## Mo2Ge3Si (P4mm)
DFT-r2SCAN results
net spin moment: 0.0 μB per atom

## Ni₃RhPt₂ (Cmmm)
DFT-r2SCAN results
net spin moment: 0.7 μB per atom

## Li₅AgAs₂ (I-42d)
r2SCAN+rVV10 results
net spin moment: 0.0 μB per atom

## BiCu₂₃GaAs₇S₃₂ (Cm)
r2SCANh results
net spin moment: 0.0 μB per atom

## niobium oxide trifluoride (Imm2)
r2SCAN+rVV10 results
net spin moment: 0.0 μB per atom

## Li₂MgNi₂CuAs₃ (Amm2)
DFT-r2SCAN results
net spin moment: 0.0 μB per atom

## CsSc₄FeIrTe₂ (P4/mmm)
DFT-PBEsol results
net spin moment: 0.0 μB per atom

## Sc₄Mg₂₃ (F-43m)
DFT-r2SCAN results
net spin moment: 0.0 μB per atom

## ScThN₂ (R-3m)
DFT-r2SCAN results
net spin moment: 0.0 μB per atom

## Ni(IO3)2 (Pa-3)
r2SCAN+U results
net spin moment: 0.0 μB per atom

## Ruddlesden–Popper Sr₃Ti₂O₇
DFT-HSE06 results
net spin moment: 0.0 μB per atom

## Pt₃Te₂ (R32)
r2SCAN+rVV10 results
net spin moment: 0.0 μB per atom

## MgZn₄S₅ (I-4m2)
DFT-r2SCAN results
net spin moment: 0.0 μB per atom

## LuTiO₃ (Cc)
DFT-r2SCAN results
remark: the magnetic order is undecided
net spin moment: 0.1 μB per atom

## Na₂CuAl₄Si₂ (I4/mmm)
DFT-r2SCAN results
net spin moment: 0.0 μB per atom

## Rh2AlSn (P4/mmm)
DFT-r2SCAN results
net spin moment: 0.0 μB per atom